Computed values

PBEsol run on tetragonal CdPt2Sc in P4/mmm, #123 (remark: doubtful: differences from other cells or methods may come from unequal k-meshes, smearings or other settings) finished: Hill shear modulus = 51.42 GPa, Hill-averaged Young's modulus = 139.7 GPa, second-order elastic constant C11 = 204.4 GPa, second-order elastic constant C12 = 129.2 GPa, second-order elastic constant C13 = 145.8 GPa, second-order elastic constant C33 = 233.2 GPa
PBEsol run on monoclinic ordered In0.5Al0.5Se in Cm, #8 finished: Hill shear modulus = 15.20 GPa, Hill-averaged Young's modulus = 37.58 GPa, Poisson's ratio from the Hill-averaged bulk and shear moduli = 0.236, v_L (polycrystal) = 3.019 km/s, S-wave velocity of the polycrystalline material = 1.774 km/s
MACE-MPA-0 (machine-learned potential) run on HfCo2NiSi5 in P3m1 finished: Hill shear modulus = 58.45 GPa, Hill-averaged Young's modulus = 157.2 GPa, second-order elastic constant C11 = 245.9 GPa, second-order elastic constant C12 = 114.5 GPa, second-order elastic constant C13 = 132.7 GPa, second-order elastic constant C33 = 275.3 GPa
MACE-MPA-0 (machine-learned potential) run on Nb15Ga in Pm-3m finished: Hill shear modulus = 18.58 GPa, Hill-averaged Young's modulus = 53.77 GPa, second-order elastic constant C11 = 241.8 GPa, second-order elastic constant C12 = 133.5 GPa, second-order elastic constant C44 = 7.28 GPa, Poisson's ratio from the Hill-averaged bulk and shear moduli = 0.447
PET-OMat-S (machine-learned potential) run on RuIr3Ni4Ge4 in P3m1 finished: Hill shear modulus = 19.79 GPa, Hill-averaged Young's modulus = 57.03 GPa, second-order elastic constant C11 = 268.5 GPa, second-order elastic constant C12 = 226.3 GPa, second-order elastic constant C13 = 112.2 GPa, second-order elastic constant C33 = 156.9 GPa
SevenNet-l3i5 (machine-learned potential) run on trigonal Al2Fe3Si in P-3m1, #164 finished: Hill shear modulus = 111.2 GPa, Hill-averaged Young's modulus = 287.4 GPa, second-order elastic constant C11 = 406.2 GPa, second-order elastic constant C12 = 156.8 GPa, second-order elastic constant C13 = 132.7 GPa, second-order elastic constant C33 = 417.8 GPa
SevenNet-l3i5 (machine-learned potential) run on HfZr2Pt2NiAl3 in Ima2 finished: Hill shear modulus = 22.38 GPa, Hill-averaged Young's modulus = 63.85 GPa, highest phonon frequency at q = 0 for the cell used in the calculation = 310.2 cm-1, Poisson's ratio from the Hill-averaged bulk and shear moduli = 0.427, v_L (polycrystal) = 4.292 km/s, S-wave velocity of the polycrystalline material = 1.534 km/s
rVV10 run on tetragonal AgCuO4Te in I-4, #82 finished: Hill shear modulus = 8.50 GPa, Hill-averaged Young's modulus = 24.02 GPa, second-order elastic constant C11 = 110.6 GPa, second-order elastic constant C12 = 67.78 GPa, second-order elastic constant C13 = 35.51 GPa, second-order elastic constant C33 = 33.88 GPa
PET-MAD-S 1.6 (machine-learned potential) run on monoclinic Cs2S4SrZn2 in C2/m, #12 finished: Hill shear modulus = 17.44 GPa, Hill-averaged Young's modulus = 43.05 GPa, Poisson's ratio from the Hill-averaged bulk and shear moduli = 0.234, v_L (polycrystal) = 3.543 km/s, S-wave velocity of the polycrystalline material = 2.087 km/s, elastic-constant Debye temperature T_D = 226.2 K
HSEsol run on orthorhombic Al4Cu2Ni in Cmmm, #65 (remark: doubtful: the k-mesh, or the interpolation on it, may be too coarse) finished: Hill shear modulus = 89.25 GPa, Hill-averaged Young's modulus = 218.7 GPa
SevenNet-l3i5 (machine-learned potential) run on orthorhombic FeMnO7Sr3 in Cmmm, #65 finished: Hill shear modulus = 54.33 GPa, Hill-averaged Young's modulus = 140.7 GPa, highest phonon frequency at q = 0 for the cell used in the calculation = 551.1 cm-1, energy per atom referenced to the I4mm atomic arrangement = -11.69 meV atom⁻¹, Poisson's ratio from the Hill-averaged bulk and shear moduli = 0.295, v_L (polycrystal) = 6.007 km/s
SevenNet-0 (machine-learned potential) run on cubic GeSc2Se4 in Fd-3m, #227 finished: Hill shear modulus = 6.43 GPa, Hill-averaged Young's modulus = 18.34 GPa, second-order elastic constant C11 = 49.71 GPa, second-order elastic constant C12 = 37.47 GPa, second-order elastic constant C44 = 6.65 GPa, Poisson's ratio from the Hill-averaged bulk and shear moduli = 0.426
MACE-MPA-0 (machine-learned potential) run on orthorhombic ordered In1.5Al0.5O3 in Cmc2_1, #36 finished: Hill shear modulus = 56.60 GPa, Hill-averaged Young's modulus = 149.7 GPa, Poisson's ratio from the Hill-averaged bulk and shear moduli = 0.322, v_L (polycrystal) = 5.919 km/s, S-wave velocity of the polycrystalline material = 3.030 km/s, elastic-constant Debye temperature T_D = 434.4 K
PBEsol run on MgCd3Se2Te2 in P3m1 finished: Hill shear modulus = 13.21 GPa, Hill-averaged Young's modulus = 36.05 GPa, second-order elastic constant C11 = 63.61 GPa, second-order elastic constant C12 = 37.03 GPa, second-order elastic constant C13 = 31.85 GPa
SevenNet-l3i5 (machine-learned potential) run on rhombohedral Co2Ni3Pd2 in R3m, #160 finished: Hill shear modulus = 58.80 GPa, Hill-averaged Young's modulus = 160.3 GPa, second-order elastic constant C11 = 333.9 GPa, second-order elastic constant C12 = 169.0 GPa, second-order elastic constant C13 = 94.69 GPa, second-order elastic constant C33 = 374.0 GPa
vdW-DF-C09 run on rhombohedral LuNaTe2 in R-3m, #166 finished: Hill shear modulus = 20.33 GPa, Hill-averaged Young's modulus = 50.19 GPa, second-order elastic constant C11 = 75.06 GPa, second-order elastic constant C12 = 18.54 GPa, second-order elastic constant C13 = 16.68 GPa